{"formula": "rhombohedral HgMg4STe4", "sg": "R3m, No. 160", "xc": "GGA-PBEsol", "CBM effective mass [m_e]": 0.10}
{"formula": "monoclinic NbWS4", "sg": "P2/m, No. 10", "xc": "PET-OMAD-S (machine-learned potential)", "remark": "doubtful: it includes the strain energy of another functional's geometry", "ΔHf [eV per atom]": -0.82}